Simulation summary

| Crystal | Space group | Functional | D_calc [g/cm³] | Average nearest-neighbor distance ⟨dNN⟩ [Å] | Cell parameter a [Å] | Average distance from the V site to its 6 nearest neighbors [Å] |
|---|---|---|---|---|---|---|
| cubic VFeLa₂S₆ | Fm3̄m, No. 225 | DFT (PBEsol) | 5.121 | 2.441 | 9.079 | 2.299 |